Calculated properties

Formula	Space group	Functional	Remark	Energy of formation [eV per atom]
cubic GaPtRuGe	F-43m, #216	MACE-MPA-0 (machine-learned potential)	-	-0.24
trigonal Zn3S2Se	P31m, #157	DFT-r2SCAN	-	-0.94
LaSc2NC2	P-3m1	MACE-MPA-0 (machine-learned potential)	-	-0.51
tetragonal TiHfN2O	I4mm, #107	SCAN	doubtful: it includes the strain energy of another functional's geometry	-2.36